Computed values

1. Hf2N2S (space group P63/mmc): r²SCAN bulk modulus K 180 GPa
2. Ni2GeO4 (space group Fd-3m), +1.6% biaxial strain in the (001) plane: rigid-ion Morse (force field) strain-induced change in total energy 4.264 meV atom⁻¹, avg. in-plane stress (+ = tension) 4.095 GPa